First-principles data

## Sb(0001) on a MoO₂(1̄01) substrate
r2SCAN+rVV10 results
reversible work per unit area to separate the interface into two free surfaces: 0.35 J m-2
min(W_sep, 2γ_metal): 0.35 J m-2
contact angle θ: 81 deg
interface spacing: 2.57 Å

## InGa₃N₄(010) (Cm) [wurtzite (11-20)] covered by LaB₆(111) (Pm3̄m)
r2SCAN+rVV10 results
remark: this method failed a lab check: work of separation
work per unit area to separate the interface into two free surfaces: 1.68 J m-2

## Ba₂NF(101̄4) (R3̄m) covered by RuAl(110) (Pm3̄m)
r2SCAN+rVV10 results
remark: this method failed a lab check: work of separation
work per unit area to separate the interface into two free surfaces: 1.57 J m-2

## NaMgAs(001) (P4/nmm) covered by Ag₂SiO₃(001) (P2₁2₁2₁)
r2SCAN+rVV10 results
work per unit area to separate the interface into two free surfaces: 1.16 J m-2
minimum interfacial distance: 2.13 Å
interfacial dipole energy: 1.08 eV